Computed values

scalar-relativistic CCSD(T) run on isolated neutral He–Tl atom pair, lowest-energy electronic solution found, vs. two non-interacting atoms (remark: not checked against measurements; lacks spin-orbit coupling, which matters here) finished: interaction energy (0.6 Å apart) = 163.6 eV, interaction energy (0.7 Å apart) = 100.2 eV, interaction energy (0.8 Å apart) = 63.86 eV, interaction energy (0.9 Å apart) = 41.59 eV, interaction energy (1 Å apart) = 27.44 eV, interaction energy (1.1 Å apart) = 18.32 eV
scalar-relativistic r2SCAN run on isolated neutral Ar–Cr atom pair, lowest-energy electronic solution found, vs. two non-interacting atoms (remark: not checked against measurements) finished: interaction energy (1.1 Å apart) = 51.63 eV, interaction energy (1.2 Å apart) = 35.14 eV, interaction energy (1.3 Å apart) = 24.10 eV, interaction energy (1.4 Å apart) = 16.54 eV, interaction energy (1.5 Å apart) = 11.37 eV, interaction energy (1.6 Å apart) = 7.871 eV
scalar-relativistic ωB97M-V run on isolated neutral Ba–Lu atom pair, lowest-energy electronic solution found, vs. two non-interacting atoms (remark: not checked against measurements) finished: interaction energy (1.5 Å apart) = 43.08 eV, interaction energy (1.6 Å apart) = 30.16 eV, interaction energy (1.8 Å apart) = 14.93 eV, interaction energy (2 Å apart) = 7.511 eV, interaction energy (2.2 Å apart) = 3.628 eV, interaction energy (2.4 Å apart) = 1.726 eV
scalar-relativistic r2SCAN run on isolated neutral Ge–Y atom pair, lowest-energy electronic solution found, vs. two non-interacting atoms (remark: not checked against measurements) finished: interaction energy (1.3 Å apart) = 42.68 eV, interaction energy (1.4 Å apart) = 27.79 eV, interaction energy (1.5 Å apart) = 17.89 eV, interaction energy (1.6 Å apart) = 11.26 eV, interaction energy (1.8 Å apart) = 3.631 eV, interaction energy (2 Å apart) = 0.004 eV
scalar-relativistic CCSD(T) run on isolated neutral Ru–I atom pair, lowest-energy electronic solution found, vs. two non-interacting atoms (remark: not checked against measurements) finished: interaction energy (2.4 Å apart) = -2.757 eV
scalar-relativistic MP2 run on isolated neutral Na–Rb atom pair, lowest-energy electronic solution found, vs. two non-interacting atoms (remark: not checked against measurements) finished: interaction energy (1.1 Å apart) = 56.72 eV, interaction energy (1.2 Å apart) = 40.41 eV, interaction energy (1.3 Å apart) = 28.71 eV, interaction energy (1.4 Å apart) = 20.28 eV, interaction energy (1.5 Å apart) = 14.28 eV, interaction energy (1.6 Å apart) = 10.06 eV
scalar-relativistic LDA run on an isolated pair of neutral Sc and Ta atoms, lowest electronic state found, relative to the separate atoms (remark: not checked against measurements; lacks spin-orbit coupling, which matters here) finished: interaction energy (1.6 Å apart) = 2.856 eV, interaction energy (1.8 Å apart) = -1.825 eV, interaction energy (2 Å apart) = -3.377 eV, interaction energy (2.2 Å apart) = -3.564 eV
scalar-relativistic PBE0 run on isolated neutral Sn–Ir atom pair, lowest-energy electronic solution found, vs. two non-interacting atoms (remark: not checked against measurements; lacks spin-orbit coupling, which matters here) finished: interaction energy (1.1 Å apart) = 193.7 eV, interaction energy (1.2 Å apart) = 124.8 eV, interaction energy (1.3 Å apart) = 80.54 eV, interaction energy (1.4 Å apart) = 51.01 eV, interaction energy (1.5 Å apart) = 31.65 eV, interaction energy (1.6 Å apart) = 18.98 eV